r²SCAN+rVV10 gives LaTeI [Pnma] a shear modulus G of 16 GPa and an elastic modulus (E) of 42 GPa.
r2SCAN meta-GGA predicts that Ti2Ta2AlC3 MAX phase has a cell volume per atom of 12.2 Å3/atom.
r²SCANh predicts that BeSe [C2/m] has a computed energy gap of 0.63 eV. As measured, BeSe (F-43m) has a band gap of 4.2 eV.
r²SCAN+rVV10 gives RbZr4N5 [R-3m] an enthalpy of formation of -1.74 eV per atom.
r2SCAN meta-GGA predicts that barium sulfide (BaS) [P6_3/mmc, No. 194] has an enthalpy of formation of -2.42 eV per atom. When BaS (Fm-3m) is measured, the formation enthalpy is -110 kcal/mol (298 K).
HSE06 hybrid DFT predicts that Cs2GaAlSe4 [C2/c, No. 15] has a computed Eg (direct) of 3.11 eV and a computed band gap in the presence of spin-orbit coupling of 3.08 eV.
DD-RSH-CAM with spin-orbit coupling gives BaLu2Se4 [Pnma, No. 62] a computed difference between the lowest direct and fundamental band gaps (E_dir − Eg) in DD-RSH-CAM of 0.00 eV.
r2SCAN meta-GGA gives GaTiO3F [P4_2/m, No. 84] a magnetic moment per atom of 0.00 Bohr magnetons per atom.
r2SCAN meta-GGA predicts that KPb3SnV3O12 [P-3, No. 147] has a compression modulus of 39 GPa.
derived from HSE06, and from the study of self-trapping (r²SCAN+rVV10, with the carrier's self-interaction removed) predicts that K3SbO3 [P2_13, No. 198] has a computed Eg − STH level depth of 2.97 eV.
HSE06 hybrid DFT predicts that Al2Mo3O12 [Pbcn] has a computed Eg (direct) of 5.48 eV, a computed band gap in the presence of spin-orbit coupling of 5.42 eV, a calculated density of 3.39 g cm⁻³ and an E_compound − E_competing phases of -56 meV per atom.
r2SCAN meta-GGA gives ScNiB4 [I4/mmm, No. 139] a compression modulus of 201 GPa.